First-principles data

| compound | space group | theory | remark | enthalpy of mixing ΔH_mix from the C2/c end members Ag2In and Cu2In [meV per atom] |
|---|---|---|---|---|
| monoclinic CuAgIn | Cc | PBEsol | doubtful: the cell and its end members may not have kept one structure | 15.67 |